Simulation summary

Formula	Case	Method	Remark	Result
amorphous SiO2 with 4.1 F/nm²	ligand transfer F* + Al(C2H5)3 → C2H5* + AlF(C2H5)2, which hands C2H5 to a top Si atom (originally bonded to 3 O and 1 F), in-plane supercell area: 1.45 nm2	rev-vdW-DF2//r2SCAN+rVV10	not checked against measurements; one patch of a glass that a learned potential made; the surface is metastable, as it has a lower form	initial-state adsorption energy E_ads (negative values indicate binding) -0.58 eV; ΔEr from isolated reactants to desorbed products -0.85 eV; reaction energy from the separated reactants to the adsorbed products, before desorption -1.09 eV; E_des(product) 0.24 eV
Ge(111), with one H on each top Ge atom	etch step (*Ge)Ge(OH)3 + HF(g) → *GeH + GeF(OH)3(g) (HF breaking the last Ge-Ge back bond; once the site has reacted with 2 H2O), 1.25 nm² cell	HSE06-D3(BJ)//r2SCAN+rVV10	not checked against measurements	binding energy of the reactant to the surface (negative if bound) -0.51 eV
(2×1)-reconstructed Si(100) surface with each dimer atom capped by a single F	etch step (*Si)2(*SiF)SiF + H2O(g) → (*Si)2SiF(OH) + *SiHF (H2O breaking the Si-Si dimer bond), lateral cell size: 1.18 nm²	r2SCAN+rVV10	not checked against measurements	binding energy of the reactant to the surface (negative if bound) -0.61 eV